Relaxed structures from a DFT study of an extra C atom in amorphous Ru80P20

They can include metastable forms, forms that only their symmetry keeps from distorting, and reference structures, such as a clean host or a free molecule. Many lattices were held, and may come from another functional. Learned potentials proposed many of the starting structures, and made any amorphous part.

A cell of the glass after its guest was taken out (20 P and 80 Ru atoms), relaxed in r2SCAN:
100
Lattice="11.131 -0.2827 -0.0739 -0.2838 11.0892 -0.14 -0.073 -0.1386 11.0361" pbc="T T T"
Ru 5.251 2.204 -0.023
Ru 1.67 0.289 0.086
Ru 5.307 10.52 0.056
Ru 10.181 0.583 0.198
Ru 2.312 4.888 0.222
Ru 10.859 5.714 0.162
Ru 2.219 7.785 0.23
Ru 10.844 8.725 0.342
P 3.139 9.969 0.392
Ru 6.983 6.586 0.452
Ru 4.908 7.991 0.855
Ru 7.631 0.748 1.073
Ru 9.378 2.834 1.137
Ru 5.208 4.811 1.12
Ru 7.205 9.137 1.215
Ru 0.935 2.811 1.561
P 3.467 6.371 1.659
Ru 3.78 0.997 1.766
Ru 7.681 4.621 1.853
Ru 9.048 6.866 1.857
P 1.056 5.109 2.128
P 0.671 0.485 2.194
Ru 1.782 9.673 2.179
Ru 5.99 2.52 2.348
Ru 9.362 10.543 2.323
Ru 0.529 7.452 2.408
Ru 3.503 3.595 2.68
Ru 6.407 7.217 2.883
Ru 5.29 10.704 2.889
Ru 10.118 4.475 2.962
P 9.993 8.495 3.19
P 8.135 1.032 3.25
Ru 3.949 8.453 3.272
Ru 10.387 1.867 3.572
Ru 2.03 1.57 3.713
Ru 5.933 4.724 3.72
Ru 2.429 6.107 3.712
Ru 7.467 9.462 3.748
Ru 7.977 3.153 4.06
Ru 4.51 1.723 4.165
Ru 1.182 3.824 4.238
Ru 8.431 5.84 4.258
Ru 0.261 10.492 4.256
Ru 3.128 10.549 4.42
Ru 1.63 8.42 4.617
P 3.797 4.443 4.789
Ru -0.113 6.514 4.801
Ru 4.722 6.683 4.931
Ru 6.909 0.565 5.098
P 7.218 7.706 5.135
Ru 9.505 -0.065 5.347
Ru 5.272 9.457 5.322
Ru 9.622 8.394 5.416
Ru 10.172 3.956 5.594
Ru 0.405 1.81 5.925
Ru 5.676 3.138 5.951
Ru 2.984 2.884 6.207
P 2.828 7.311 6.223
P 7.854 3.825 6.259
Ru 6.662 5.795 6.341
P 2.278 0.55 6.412
Ru 1.671 5.321 6.358
Ru 4.644 0.722 6.575
Ru 9.354 6.213 6.77
Ru 0.113 10.34 6.842
P 7.694 10.561 6.845
Ru 0.506 7.729 6.991
Ru 2.899 9.595 7.017
Ru 4.182 5.029 7.255
Ru 7.602 8.294 7.339
Ru 4.883 7.609 7.373
Ru 7.065 1.66 7.517
P 0.103 3.249 7.692
Ru 9.707 0.962 7.762
Ru 5.598 10.137 7.953
Ru 9.044 3.556 8.141
Ru 4.726 2.681 8.337
Ru -0.044 5.593 8.488
Ru 2.445 6.69 8.534
Ru 1.343 1.305 8.595
Ru 2.093 3.984 8.581
P 6.495 5.982 8.583
Ru 9.974 8.49 8.63
Ru 1.376 9.468 9.095
P 10.524 10.676 9.113
Ru 3.751 0.281 9.235
Ru 8.612 6.324 9.429
Ru 3.86 8.773 9.432
Ru 7.997 10.293 9.375
P 6.258 0.848 9.513
P 0.433 7.412 9.724
Ru 6.39 8.147 9.653
Ru 8.307 1.826 9.928
Ru 4.586 6.173 9.866
Ru 6.778 4.198 10.04
P 4.189 3.965 10.09
Ru -0.053 3.218 10.206
P 9.054 4.218 10.45
Ru 2.588 2.314 10.579
P 8.606 8.366 10.623

A cell of the glass with one added C atom (1 C, 20 P and 80 Ru atoms), relaxed in r2SCAN:
101
Lattice="11.131 -0.2827 -0.0739 -0.2838 11.0892 -0.14 -0.073 -0.1386 11.0361" pbc="T T T"
Ru 5.33 10.454 -0.088
Ru 5.141 2.256 -0.008
Ru 1.691 0.216 0.051
Ru 10.268 0.568 0.184
Ru 2.276 4.915 0.223
Ru 10.848 5.726 0.164
Ru 2.223 7.844 0.286
Ru 10.841 8.738 0.348
Ru 7.013 6.558 0.418
P 3.232 9.965 0.512
Ru 4.921 7.921 0.822
Ru 7.684 0.75 0.937
Ru 9.38 2.815 1.143
Ru 5.173 4.878 1.133
Ru 7.204 9.107 1.204
Ru 0.933 2.803 1.595
Ru 3.588 1.076 1.723
P 3.416 6.367 1.672
Ru 9.057 6.851 1.844
Ru 7.656 4.627 1.882
P 0.627 0.498 2.177
P 1.077 5.119 2.162
Ru 1.763 9.728 2.211
Ru 5.972 2.561 2.297
Ru 9.289 10.532 2.309
Ru 0.533 7.479 2.419
Ru 5.696 -0.061 2.652
Ru 3.483 3.661 2.72
Ru 6.444 7.115 2.849
Ru 10.148 4.458 2.937
P 8.012 0.973 3.161
Ru 3.962 8.397 3.165
P 9.946 8.49 3.166
Ru 10.377 1.797 3.572
Ru 5.913 4.69 3.75
Ru 2.053 1.505 3.777
Ru 2.413 6.132 3.768
Ru 7.372 9.435 3.802
C 5.287 9.677 3.882
Ru 7.992 3.091 4.007
Ru 4.528 1.776 4.165
Ru 1.182 3.793 4.245
Ru 0.154 10.537 4.216
Ru 8.454 5.795 4.259
Ru 3.353 10.522 4.454
Ru 1.674 8.519 4.597
P 3.764 4.449 4.844
Ru -0.104 6.548 4.789
Ru 4.767 6.694 4.967
Ru 6.856 0.641 5.095
P 7.205 7.612 5.155
Ru 9.42 -0.087 5.353
Ru 9.566 8.394 5.39
Ru 10.171 3.988 5.561
Ru 5.524 9.353 5.801
Ru 0.356 1.804 5.924
Ru 5.679 3.125 5.969
Ru 2.948 2.811 6.214
P 7.874 3.748 6.205
P 2.842 7.332 6.203
P 2.272 0.514 6.287
Ru 1.663 5.323 6.344
Ru 6.69 5.72 6.375
Ru 4.675 0.711 6.659
Ru 9.37 6.238 6.767
Ru 0.102 10.325 6.797
P 7.543 10.524 6.814
Ru 0.559 7.734 6.974
Ru 2.888 9.613 6.997
Ru 4.169 5.017 7.205
Ru 7.593 8.238 7.378
Ru 7.08 1.674 7.537
Ru 4.863 7.499 7.486
Ru 9.684 0.961 7.693
P 0.098 3.255 7.684
Ru 9.065 3.602 8.11
Ru 4.736 2.713 8.35
Ru 5.636 10.285 8.26
Ru -0.041 5.626 8.481
Ru 2.436 6.671 8.547
Ru 1.296 1.298 8.587
Ru 2.101 3.963 8.564
P 6.509 5.926 8.609
Ru 10.001 8.441 8.605
Ru 1.379 9.474 9.047
P 10.486 10.66 9.048
Ru 3.704 0.33 9.247
Ru 8.609 6.33 9.429
Ru 3.818 8.802 9.384
Ru 8.071 10.281 9.355
P 6.371 1.043 9.636
Ru 6.399 8.178 9.676
Ru 4.594 6.156 9.84
P 0.483 7.412 9.761
Ru 8.479 1.841 9.864
Ru 6.792 4.147 10.046
P 4.117 3.973 10.107
Ru -0.033 3.243 10.21
P 9.05 4.223 10.482
Ru 2.494 2.3 10.597
P 8.627 8.363 10.627
